## VTa2C3 in Immm, (001) facet, film thickness 18.3 Å
LDA results
surface energy σ: 4.03 J m-2

## body-centered cubic Mo, (111) facet, film thickness 4.5 Å
r2SCAN results
surface energy σ: 3.18 J m-2
experimental value: Mo (Im-3m): mean surface energy 1.96 J/m² (solid at melting point)

## SnGeO4 in P-421m, (100) surface, 6.9 Å film
PBE results
remark: doubtful: it includes the strain energy of another functional's geometry
surface energy σ: 0.94 J m-2

## polar orthorhombic ZrO2, (100) facet, film thickness 13.3 Å
PBE results
surface energy σ: 1.14 J m-2
experimental value: ZrO2 (amorphous): mean surface energy 0.7 J/m² (surface enthalpy, derived from calorimetric data)

## rutile CrO2 in P42/mnm, (001) facet, film thickness 5.8 Å
PET-OMat-S (machine-learned potential) results
surface energy σ: 1.13 J m-2

## rutile VO2 in P42/mnm, (100) facet, film thickness 4.5 Å
PBEsol results
surface energy σ: 0.84 J m-2

## Cd2AsCl in P3m1, (11-20) facet, film thickness 8.9 Å
WC results
remark: doubtful: it includes the strain energy of another functional's geometry
surface energy σ: 0.13 J m-2

## Fe in Fm-3m, (111) facet, film thickness 3.9 Å
r2SCAN results
remark: doubtful: it includes the strain energy of another functional's geometry
surface energy σ: 2.76 J m-2
experimental value: Fe (phase not stated): mean surface energy 2.1 J/m² (generally measured just below melting point)

## Cd4MgSSe4 in Imm2, (100) facet, film thickness 8.5 Å
PBEsol results
surface energy σ: 0.38 J m-2

## B3Sb2As in Imm2, (100) surface, 7.2 Å film
PET-OMat-S (machine-learned potential) results
surface energy σ: 1.25 J m-2

## ordered In0.5Ga0.5Bi in R-3m, (11-20) facet, film thickness 6.4 Å
PBE results
surface energy σ: 0.32 J m-2

## rhombohedral Sb in R-3m, (11-20) facet, film thickness 17.5 Å
LDA results
remark: doubtful: it includes the strain energy of another functional's geometry
surface energy σ: 0.62 J m-2

## CdZnSe2 in R3m, (11-20) surface, 16.8 Å film
RPBE results
remark: doubtful: it includes the strain energy of another functional's geometry
surface energy σ: 0.15 J m-2

## MoW2 in I4/mmm, (001) facet, film thickness 9.5 Å
PBEsol results
surface energy σ: 4.35 J m-2

## Al in R-3m, (10-11) facet, film thickness 5.8 Å
r2SCAN results
surface energy σ: 0.76 J m-2
experimental value: Al (Fm-3m): mean surface energy 1.14 J/m² (in ultra high vacuum or helium)

## AgAuCuSn in P3m1, (11-20) surface, 8.4 Å film
PBE+D3 results
remark: doubtful: it includes the strain energy of another functional's geometry
surface energy σ: 1.13 J m-2

## ZnSiN2 in R3m, (11-20) surface, 7.7 Å film
MACE-MPA-0 (machine-learned potential) results
surface energy σ: 0.99 J m-2

## Zn3SeTe2 in Imm2, (100) facet, film thickness 4.2 Å
MACE-MPA-0 (machine-learned potential) results
surface energy σ: 0.18 J m-2

## RuW in R-3m, (11-20) facet, film thickness 6.9 Å
r2SCAN+SOC results
remark: doubtful: it includes the strain energy of another functional's geometry
surface energy σ: 2.94 J m-2

## Na3Ag2Cl5 in Immm, (010) surface, 8.3 Å film
r2SCAN results
surface energy σ: 0.21 J m-2

## ZrP2 in Pnma, (010) facet, film thickness 3.5 Å
LDA results
remark: doubtful: it includes the strain energy of another functional's geometry
surface energy σ: 1.43 J m-2

## HfN in P63/mmc, (10-10) facet, film thickness 10.8 Å
PBEsol results
surface energy σ: 2.42 J m-2

## Al2GaSb3 in P3m1, (11-20) facet, film thickness 6.6 Å
PBE+D3 results
remark: doubtful: it includes the strain energy of another functional's geometry
surface energy σ: 0.68 J m-2

## NbMoN2 in P-6m2, (11-20) surface, 8.8 Å film
PBEsol results
surface energy σ: 1.94 J m-2